Simulation summary

1. tetragonal NaAg$_{4}$Cl$_{5}$ (space group No. 139), (100)-oriented surface, thickness t = 3.9 Å: DFT-PBEsol theoretical lowest direct band-gap energy E$_{dir}$ 1.916 eV
2. Tl$_{4}$InI$_{5}$, (010)-oriented slab, thickness ~10 Å, Ag replacing the outermost In atoms: DFT-HSE06 theoretical lowest direct band-gap energy E$_{dir}$ 2.594 eV